Computed values

Within DFT-r2SCAN, hexagonal LaRh₃B₂ [P6/mmm] is found to have an electron occupation of the 5d subshell per lanthanum atom of 2.1, a La 5d-band center vs. EF (occupied states) of -3.23 eV, an electron occupation of the 4f subshell per lanthanum atom of 0.3, a La 4f-band center vs. EF (occupied states) of -2.30 eV, an electron occupation of the 4d subshell per rhodium atom of 8.1 and a Rh 4d-band center vs. EF (occupied states) of -3.21 eV.
Within r²SCAN+rVV10, Li2AgLaI6 [R3] is found to have an average volume per atom of 34 A^3/atom.
Within DFT-r2SCAN, hexagonal Mg₃NiAg₂In₃ [P6̄2m] is found to have a magnitude of the In quadrupole coupling constant of 102 MHz and a maximum indium nuclear quadrupole resonance (NQR) frequency of 16.5 MHz.
Within DFT-r2SCAN, orthorhombic RhPdAuSn [Pmmm] is found to have a Fermi-level DOS including spin-orbit effects of 0.33 per eV per atom.
tetragonal NbW₅Mo₄ [P4/mmm] was studied in DFT-r2SCAN, where its mean atoms-in-molecules (AIM) charge on Nb equals 0.73 e, its mean atoms-in-molecules (AIM) charge on W equals -0.20 e and its mean atoms-in-molecules (AIM) charge on Mo equals 0.06 e.
rhombohedral Na₈OBr₃Cl₃ [R3̄m] was studied in r²SCAN+rVV10, where its magnitude of the Br quadrupole coupling constant equals 25.9 MHz, its maximum bromine nuclear quadrupole resonance (NQR) frequency equals 14.7 MHz, its electric field gradient (EFG) Vzz at chlorine nuclei equals 1.01 ×10²¹ V/m², its Cl quadrupolar asymmetry parameter ηQ equals 0.75, its magnitude of the Cl quadrupole coupling constant equals 2.00 MHz and its maximum chlorine nuclear quadrupole resonance (NQR) frequency equals 1.09 MHz.
triclinic Pt₆AuB₃ [P1] was studied in DFT-r2SCAN, where its ΔHf equals -0.2 eV/atom.
Within DFT-r2SCAN, rhombohedral K₂Hf₃OF₁₂ [R3̄m] is found to have a band gap pressure coefficient of 43.2 meV/GPa, a calculated change in band gap per unit volumetric strain of -2.47 eV, a calculated aV (lowest direct gap) of -2.51 eV and a bulk modulus of 57.2 GPa.
P4O7S [P-1] was studied in r²SCAN+rVV10, where its elastic tensor component C44 equals 11.7 GPa, its elastic tensor component C55 equals 6.2 GPa, its elastic tensor component C66 equals 7.6 GPa, its elastic tensor component C14 equals 1.3 GPa, its elastic tensor component C15 equals 1.8 GPa and its elastic tensor component C16 equals 1.2 GPa.
tetragonal Fe₂Co [P4/mmm] was studied in DFT-r2SCAN, where its net magnetization equals 2.5 μB per atom.
Within r²SCAN+rVV10 shifted to the HSE06 gap, KHgIBr2 [P21/m] is found to have a direct absorption onset at α = 1 μm⁻¹ of 3.03 eV, a calculated optical absorption onset relative to Eg of 0.02 eV, a direct absorption onset at α = 10 μm⁻¹ of 3.63 eV, a direct absorption coefficient at 589 nm of 0.00 per μm and a maximum theoretical PV efficiency for a 0.5-micrometer-thick absorber (direct absorption only) of 4.1 %.
rhombohedral Ti₃VTe₈ [R3̄m] was studied in r²SCAN+rVV10, where its ρλ along the worst axis equals 318 ×10⁻¹⁶ Ω m² and its transport spin polarization equals -59 %.